DFT results

With DD-r2SCANH with spin-orbit coupling, we obtain for Ag2BeSnS4 (I-42m) a calculated band gap of 1.70 eV.

With hybrid DFT (HSE06), we obtain for barium zirconium borate (R-3c) a calculated band gap of 6.15 eV.

With HSEsol, we obtain for potassium thioarsenate (I-43m) (spin polarization neglected) a calculated band gap of 3.23 eV.

With DD-r2SCANH with spin-orbit coupling, we obtain for SrSb2O4 (C2/m) a calculated band gap of 4.84 eV.

With hybrid DFT (HSE06), we obtain for MgHgCd2S4 (I-42m) a calculated band gap of 2.21 eV.

Calculations on calcium orthotellurate (P2_1/c) with hybrid DFT (HSE06) yield a calculated band gap of 5.58 eV.

Calculations on BaAuO2 (C2/m) with DD-r2SCANH with spin-orbit coupling yield a calculated band gap of 3.15 eV.

With DFT (r2SCAN), we obtain for Mn5Co3 (P4/mmm) a calculated band gap of 0.00 eV.